Calculated properties

AgBS2 in I-42d, carriers: both by PBEsol, with HSE06's band energies -> electron mobility along the highest-mobility axis (full matrix elements) 320 cm2/V·s, μn in the basal plane of a hexagonal, trigonal or tetragonal structure 260 cm2/V·s, mobility of electrons along the unique axis c of a uniaxial crystal 320 cm2/V·s, electron weighted mobility μw (mobility × DOS mass^(3/2)) 61 cm2/V·s, electron transport lifetime τtr 59 fs, abs(S) at ne = 10¹⁸ cm⁻³ (same model) 340 μV/K
tetragonal gallium aluminum antimonide GaAlSb₂ in #122, carriers: electrons by PBEsol, with HSE06's band energies (remark: not converged) -> electron mobility along the highest-mobility axis (full matrix elements) 1500 cm2/V·s, μn in the basal plane of a hexagonal, trigonal or tetragonal structure 1500 cm2/V·s
orthorhombic tungsten molybdenum sulfide WMoS₄ in #51, carriers: electrons by PBEsol, with HSE06's band energies (remark: not converged) -> electron mobility along the highest-mobility axis (full matrix elements) 46 cm2/V·s
NaSiB3 in Pnma, carriers: electrons by PBEsol, with HSE06's band energies -> electron mobility along the highest-mobility axis (full matrix elements) 130 cm2/V·s, electron weighted mobility μw (mobility × DOS mass^(3/2)) 180 cm2/V·s, electron transport lifetime τtr 32 fs, abs(S) at ne = 10¹⁸ cm⁻³ (same model) 480 μV/K, acoustic phonon contribution to electron resistivity (to the nearest 5%) 10 %, DOS effective mass m*d of electrons with HSE06 band energies 1.55 m₀
TlScSe2 in R-3m, carriers: electrons by PBEsol, with HSE06's band energies -> electron mobility along the highest-mobility axis (full matrix elements) 26 cm2/V·s, μn in the basal plane of a hexagonal, trigonal or tetragonal structure 21 cm2/V·s, mobility of electrons along the unique axis c of a uniaxial crystal 26 cm2/V·s, n-type weighted mobility 60 cm2/V·s, electron transport lifetime τtr 11 fs, abs(S) at ne = 10¹⁸ cm⁻³ (same model) 540 μV/K
monoclinic beryllium phosphide BeP₂ in #14, carriers: electrons by PBEsol, with HSE06's band energies -> electron mobility along the highest-mobility axis (full matrix elements) 840 cm2/V·s, electron weighted mobility μw (mobility × DOS mass^(3/2)) 480 cm2/V·s, electron transport lifetime τtr 120 fs, abs(S) at ne = 10¹⁸ cm⁻³ (same model) 440 μV/K, acoustic phonon contribution to electron resistivity (to the nearest 5%) 10 %, DOS effective mass m*d of electrons with HSE06 band energies 1.11 m₀
orthorhombic AlS₂SbZn₂ in #36, carriers: electrons by PBEsol, with HSE06's band energies -> electron mobility along the highest-mobility axis (full matrix elements) 900 cm2/V·s, electron weighted mobility μw (mobility × DOS mass^(3/2)) 58 cm2/V·s, electron transport lifetime τtr 81 fs, abs(S) at ne = 10¹⁸ cm⁻³ (same model) 230 μV/K, acoustic phonon contribution to electron resistivity (to the nearest 5%) 0.00 %, DOS effective mass m*d of electrons with HSE06 band energies 0.18 m₀
rhombohedral tungsten selenide WSe₂ in #160, carriers: electrons by PBEsol, with HSE06's band energies -> electron mobility along the highest-mobility axis (full matrix elements) 1600 cm2/V·s, basal-plane electron mobility 1300 cm2/V·s, mobility of electrons along the unique axis c of a uniaxial crystal 1600 cm2/V·s, electron weighted mobility μw (mobility × DOS mass^(3/2)) 1200 cm2/V·s, electron transport lifetime τtr 320 fs, abs(S) at ne = 10¹⁸ cm⁻³ (same model) 420 μV/K